Computed values

* tetragonal Zn4P2Se (space group No. 119): DFT (r2SCAN) effective hole mass mh* along the direction of largest mass 0.60 m₀, VB1–VB2 splitting at the VBM 0.00 eV, minimum CB to CB+1 separation ΔE_min around the CBM 1.13 eV, smallest energy separation to the next band among states near the valence band maximum 0.00 eV, averaged effective mass of the heavier carrier type (electron or hole) 0.36 m₀
* monoclinic Sr2CdWO6: DD-r2SCANH with spin-orbit coupling computed band gap 5.4 eV
* AlSi3As (space group Cc): r2SCAN+rVV10 density 2.87 g/cm³, energy relative to competing phases 217 meV/atom, atomisation energy per atom 4.28 eV/atom
* GaGeP (space group P3m1): DFT (r2SCAN) ΔEf -0.3 eV/atom
* tetragonal CaZnH4 (space group No. 121): r2SCAN, static, by perturbation theory powder-averaged static SHG coefficient 1.32 pm/V, largest zero-frequency second-harmonic coefficient d for co-polarized fields 1.80 pm/V
* hexagonal CaAlGe (space group No. 194): DFT (r2SCAN) computed band gap 0.0 eV
* tetragonal Li2HgSnSe4 (space group No. 121): DFT (r2SCAN) ΔEf -0.8 eV/atom
* rammelsbergite (NiAs2): DFT-PBEsol phonon contribution to the resistivity at room temperature along the best-conducting axis 14.60 micro-ohm cm, maximum-to-minimum directional resistivity ratio 1.24, phonon-limited electrical resistivity at 77 K from the Ziman formula 2.28 micro-ohm cm, temperature coefficient of resistivity (TCR) due to electron-phonon scattering at room temperature 0.37 % per K, Drude transport lifetime τtr at room temperature 15.2 fs, unscreened plasma energy ħω_p calculated with the PBEsol functional 4.49 eV